{"formula": "TiVS2Se2", "sg": "P-3m1", "xc": "rVV10", "bulk elastic modulus [GPa]": 40}
{"formula": "AuRb2Br", "sg": "R3m", "xc": "DFT (PBEsol)", "formation energy per atom [eV per atom]": -0.93}
{"formula": "tetragonal NbYO4", "case": "(001) biaxial strain, ε = +1.6%", "xc": "r2SCAN meta-GGA", "theoretical band-gap energy [eV]": 4.31, "experiment": "unstrained NbYO4 (C2/c): band gap 4.1 eV"}
{"formula": "In4TlI4Br", "sg": "Immm", "xc": "PET-MAD-S 1.6 (machine-learned potential)", "highest phonon frequency at q = 0 for the cell used in the calculation [cm-1]": 89.79, "TlIn4I5–TlIn4Br5 mixing energy (Immm endmembers as reference) [meV atom⁻¹]": 3.243}
{"formula": "RuBaAs", "sg": "P4/nmm", "case": "using the BaRuP cell parameters", "xc": "r2SCAN meta-GGA", "density of states within about 0.2 eV of the Fermi energy [states/eV per atom]": 0.639}
{"formula": "InRhCuHf", "sg": "F-43m", "xc": "WC", "formation energy per atom [eV per atom]": -0.44}
{"formula": "IrRuBaGe2", "sg": "I-4m2", "xc": "r²SCAN-L", "theoretical band-gap energy [eV]": 0.00}
{"formula": "GeBi2STe3", "sg": "R3m", "xc": "r²SCAN+rVV10", "orientationally averaged effective hole mass (harmonic average) [m_0]": 0.169}